formula & case & method & remark & result \\
\hline
hydroxylated m-HfO2(-111) (2.3 terminal OH/nm², 2.3 bridging OH/nm²) & reaction O-H* + Hf(NMe2)4 → O-Hf(NMe2)3* + HNMe2 (Hf(NMe2)4 = tetrakis(dimethylamido)hafnium) at a full inhibitor layer of (dimethylamino)trimethylsilane (bound by SiMe3(NMe2) + H* → SiC3H9* + C2H7N; 3.1 per nm²), cell footprint 1.31 nm², gas pressure set to 10 Pa & transition-state theory on r2SCAN+rVV10 & not checked against measurements; from a constrained structure, not a true saddle; with estimated vibrations & lg(k/s⁻¹) for the reaction starting from the adsorbed state, 250 °C -35.6 \\
bare TiN(100) surface & reaction C2H5S* → C2H4 + SH* at a full inhibitor layer of diethyl disulfide (bound by Et2S2 → 2 C2H5S*; 2.8 per nm²), supercell area of 1.78 nm² & transition-state theory on r2SCAN+rVV10 & this method missed its lab check on layers' densities and losses; with estimated vibrations & Arrhenius activation energy of the gaseous product's desorption step, 250 °C 0.39 eV; log10(ν_des / s⁻¹) of the gaseous product at 250 °C 14.7; base-10 logarithm of the product desorption rate constant in s⁻¹ at 250 °C 10.9 \\
clean W(110) & reaction [C6H5N]H* + Mo(NMe2)4 → [C6H5N]Mo(NMe2)3* + HNMe2 (Mo(NMe2)4 = tetrakis(dimethylamido)molybdenum) at a full inhibitor layer of aniline (bound by aniline → C6H6N* + ½ H2; 2.7 per nm²), cell footprint 1.48 nm², gas pressure set to 10 Pa & transition-state theory on optB88-vdW//r2SCAN+rVV10 & not checked against measurements; with estimated vibrations & lg(k/s⁻¹) for the reaction starting from the adsorbed state, 250 °C -4.2 \\